According to r2SCAN+rVV10, the reaction Y-O + HBr → Y-Br + H-O of one molecule with one Y-O bond in amorphous Y2O3 (at one 2.21 Å bond picked as typical, with the attacked Y bonded to 6 O, and the leaving O to 4 Y at angles of 100°, 104° and 123° to the bond, in the product) (remark: a learned potential made the glass; other bonds change too; the molecule falls apart with no barrier; the attacked bond doesn't fully break) has a Bader charge of the attacked Y of 2.16 e, a Bader charge of the leaving O of -1.43 e, a Bader charge of the molecule's Br of -0.76 e and a Bader charge of the transferred H of 0.62 e.